We ran scalar-relativistic MP2 on an isolated pair of neutral Al and Ti atoms (lowest electronic state found, head-on collision, by centre-of-mass energy) (remark: not checked against measurements; less sure, as one determinant describes the pair poorly) and found that its classical turning point at 30 eV is 1.190 angstrom.
We ran scalar-relativistic r2SCAN on an isolated pair of neutral Kr and W atoms (lowest electronic state found, head-on collision, by centre-of-mass energy) (remark: not checked against measurements; lacks spin-orbit coupling, which matters here) and found that its classical turning point at 1 eV is 2.408 angstrom, its classical turning point at 3 eV is 2.104 angstrom, its classical turning point at 10 eV is 1.769 angstrom, its classical turning point at 30 eV is 1.490 angstrom and its classical turning point at 100 eV is 1.187 angstrom.
We ran scalar-relativistic MP2 on the isolated neutral S–Bi diatomic system (lowest electronic state found, head-on collision, vs. center-of-mass energy) (remark: not checked against measurements; lacks spin-orbit coupling, which matters here) and found that its classical turning point at 1 eV is 1.842 angstrom, its classical turning point at 3 eV is 1.774 angstrom, its classical turning point at 10 eV is 1.623 angstrom, its classical turning point at 30 eV is 1.412 angstrom and its classical turning point at 100 eV is 1.123 angstrom.
When the isolated neutral Ga–Ag diatomic system (lowest electronic state found, head-on collision, vs. center-of-mass energy) is calculated with scalar-relativistic ωB97M-V (remark: not checked against measurements), the classical turning point at 1 eV is 1.898 angstrom, the classical turning point at 3 eV is 1.786 angstrom, the classical turning point at 10 eV is 1.589 angstrom, the classical turning point at 30 eV is 1.366 angstrom, the classical turning point at 100 eV is 1.108 angstrom and the classical turning point at 300 eV is 0.867 angstrom.